Formula & Symmetry & Case & Theory & Atomic volume [Å³ per atom] \\
\hline
Ge3Si5 & I-42m, tetragonal & - & HSE06 & 21.1 \\
lanthanum trialuminide & Pmmn, orthorhombic & - & SOGGA & 21.3 \\
Al3GaIn4P8 & P-4m2, tetragonal & - & PBEsol & 22.7 \\
Na2Pd3O4 & Immm & +1% uniaxial strain along [001] & r2SCAN+D3(BJ) & 12.1 \\